First-principles data

Compound & Case & Functional & Remark & Areal density of B(film)–Ti(electrode) contacts [per nm²] & Closest B(film)···Ti(electrode) contact [Å] & Mean contact distance d(B_film–Ti_electrode) [Å] \\
\hline
a shorted capacitor of wurtzite Al0.86B0.14N (0001) between Ti-ended TiN(111) electrodes & 8 cation planes thick, ordered alloy with zigzag chains of the rarer cation, rock-salt TiN strained to fit the film, single domain, at the interface that the polarization points toward & r²SCAN+rVV10 & not checked against measurements; an interface reacted; the film reconstructed here & 1.8 & 2.86 & 2.86 \\